DFT results

With GGA-PBEsol, we obtain for Bi_Si (site 1 of 2) in alpha-silicon nitride [No. 159] (substituted fraction x = 1/12) a net spin magnetisation per cell of 1 μ_B and a largest on-site spin moment of 0.292 μ_B.
Calculations on Te substituting for I in KIF4 [Fmmm] (1 in 4) with SCAN yield a net spin magnetisation per cell of 1 μ_B and a largest on-site spin moment of 0.472 μ_B.
With GGA-PBE, we obtain for N substituting for O (site 2 of 3) in Ta2O5 [Cmmm] (10% N) a net spin magnetisation per cell of 0.924 μ_B and a largest on-site spin moment of 0.428 μ_B.
With rSCAN, we obtain for P_Sn^× in NaSnP [No. 186] (simulation box of 24 atoms) (remark: doubtful) a net spin magnetisation per cell of 0.100 μ_B and a largest on-site spin moment of 0.012 μ_B.
Calculations on N_O (site 7 of 8) in Zr2MoWO10 [No. 8] (dopant: N, 5%) with GGA-PBEsol yield a net spin magnetisation per cell of 1 μ_B and a largest on-site spin moment of 0.413 μ_B.
With DFT-LDA, we obtain for V_O^× (site 2 of 3) in Mg4MnO5 [No. 166] (simulation box of 40 atoms) (remark: doubtful: the moment doesn't fit the electron count, so bands are partly filled on this k-mesh) a net spin magnetisation per cell of 18.87 μ_B and a largest on-site spin moment of 4.405 μ_B.
Calculations on I substituting for Se in marcasite-type FeSe2 [Pnnm] (1 in 16) with GGA-PBE (remark: doubtful) yield a net spin magnetisation per cell of 0.988 μ_B and a largest on-site spin moment of 0.187 μ_B.
Calculations on P_O (next to 1 Ge, 1 Si and 1 Sn) in Sn2SiGeO8 [No. 71] (substituted fraction x = 1/16) with GGA-PBEsol yield a net spin magnetisation per cell of 0.927 μ_B and a largest on-site spin moment of 0.362 μ_B.
With WC, we obtain for V_C^× (site 3 of 6) in PbSi5C6 [No. 156] (simulation box of 36 atoms) (remark: doubtful) a net spin magnetisation per cell of 0.133 μ_B and a largest on-site spin moment of 0.010 μ_B.
Calculations on V_Si^× in Mg2GeSiN4 [No. 82] (simulation box of 40 atoms) with revTPSS yield a net spin magnetisation per cell of 4 μ_B and a largest on-site spin moment of 0.554 μ_B.
Calculations on V_S^× in MoSTe [No. 164] ((0001) biaxial strain ε = -0.8% (indexed on the ordered crystal's axes), 24 atoms per cell) with DFT-LDA (remark: doubtful) yield a net spin magnetisation per cell of 0.000 μ_B.
With GGA-PBE, we obtain for Te_As (site 4 of 4) in In2Al3As4Sb [No. 8] (substituted fraction x = 1/12) (remark: doubtful) a net spin magnetisation per cell of 0.093 μ_B and a largest on-site spin moment of 0.004 μ_B.